Computed values

monoclinic HfO2 (P21/c), Nb on Hf's site next to S on O's site, charge +1, on the O site with 3 Hf at 2.04 to 2.14 Å, atom: Nb with 6 O at 1.93 to 2.25 Å and 1 S at 2.32 Å, part of the defect by HSE06 ΔSCF on r²SCAN geometries (remark: such values missed their lab check, which had only other elements) => Nb 3d core-level shift with respect to Nb_Hf in the +1 charge state -0.59 eV